Calculated properties

r2SCAN on HSE06 geometries gives Sc on Hf's site next to Si on Hf's site in monoclinic HfO2 (P21/c) (charge 0, spin 1/2, about C1 symmetry, nucleus: Hf with 7 O at 2.05 to 2.24 Å, 3.1 Å from the atom with the most spin) (remark: a lower, rearranged state exists; the isotropic part lacks core polarization) an isotropic ¹⁷⁷Hf hyperfine coupling a of -9.35 MHz and an axial ¹⁷⁷Hf hyperfine coupling b (A∥ = a + 2b) of -0.45 MHz.